crystal  symmetry  theory  mixing energy relative to Cu2CdSiTe4 and Cu2CdSiSe4 in the Aem2 structure [meV/atom]
Cd2Cu4Si2TeSe7  Cm  r2SCAN  5.444